Computed values

Q: What does PBE give for lithium niobite (LiNbO2)?
A: The hole effective mass mh* harmonically averaged over directions is 0.665 mₑ.